With r2SCAN+rVV10, we obtain for a surface Si atom (bonded to 4 Ni and Si, and to Br of the adsorbate; 0.1 Å above the adsorbate-free surface's top heavy atom) beside reacted HBr (split into Br (on Si) and H (on Si)) on bare NiSi(010), in the setting Pnma, whose b is the shortest axis (coverage 0.89 per nm²) (remark: the thin slab distorts; the surface is metastable, as it has a lower form; other products may be lower) a shortest Si-Ni bond distance of 2.26 Å, a max. Si-Ni bond distance of 2.43 Å, a bonded Si–Si distance of 2.48 Å and a d(Si–Br_ads) of 2.27 Å.